First-principles data

We ran r2SCAN meta-GGA on vacancy-assisted copper migration in molybdenum disilicide (MoSi₂) (space group I4/mmm, no. 139) (on Mo's site, paired with a vacancy of Mo) (remark: this method missed its lab check; may not be converged with the cell's size; an upper bound) and found that its diffusion activation energy at constant vacancy concentration is 6.03 eV.
We ran LAK on r2SCAN geometries on an In atom (bonded to 4 O; 3.03 Å from the defect) at an O vacancy holding two H (charge +2; as one H on metal and a hydroxyl; the missing O was bonded to 1 In, 1 Ga and 1 Zn; nearest metals Ga at 1.6 Å, Zn at 2.0 Å, Zn at 3.0 Å, In at 3.0 Å and In at 3.6 Å) in amorphous InGaZnO4 of low density (5.24 g/cm³) (remark: such values missed their lab check, which had only other elements; a learned potential made the glass) and found that its ¹¹⁵In C_Q is 457 MHz.